Computed values

According to r2SCAN with spin-orbit coupling, Ca2Pb in Pnma has an E_inv (r2SCAN, negative for inverted bands) of 0.49 eV.